Simulation summary

Mg4CuGa [I422], +2.4% biaxial strain in the (110) plane, other dimensions held; r²SCAN-L; density of states within about 0.2 eV of the Fermi level 0.359 states/eV per atom
cubic NiNb$_7$ [Im-3m, no. 229]; HSE06; density of states within about 0.2 eV of the Fermi level 0.760 states/eV per atom; shear modulus (Hill average) 52.62 GPa; Young's modulus (Hill average) 144.3 GPa; elastic constant C11 305.9 GPa; elastic constant C12 126.8 GPa; elastic constant C44 36.31 GPa
monoclinic Zr$_2$S$_3$ [C2/m, no. 12]; WC; density of states within about 0.2 eV of the Fermi level 0.451 states/eV per atom
Y2PN2 [I4/mmm], on the lattice of U2PN2; PBEsol+SOC; density of states within about 0.2 eV of the Fermi level 0.965 states/eV per atom
tetragonal In$_3$CuZr$_4$ [P4/mmm, no. 123]; r2SCAN; density of states within about 0.2 eV of the Fermi level 0.560 states/eV per atom; shear modulus (Hill average) 49.31 GPa; Young's modulus (Hill average) 127.8 GPa; elastic constant C11 165.2 GPa; elastic constant C12 64.63 GPa; elastic constant C13 82.39 GPa
tetragonal CuSc$_3$O [P4/mbm, no. 127]; r²SCAN-L; density of states within about 0.2 eV of the Fermi level 0.744 states/eV per atom
orthorhombic PtLa$_4$Se$_3$ [Cmmm, no. 65], under uniaxial strain of +1% in the [010] direction, other dimensions fixed; r2SCAN; density of states within about 0.2 eV of the Fermi level 0.658 states/eV per atom; energy relative to the unstrained cell 0.989 meV/atom; uniaxial stress, positive in tension 1.123 GPa
orthorhombic CuRu$_4$Ta$_3$ [Pmmm, no. 47], -1% [001] uniaxial strain; r2SCAN; density of states within about 0.2 eV of the Fermi level 0.294 states/eV per atom; energy relative to the unstrained cell 1.229 meV/atom; uniaxial stress, positive in tension -2.431 GPa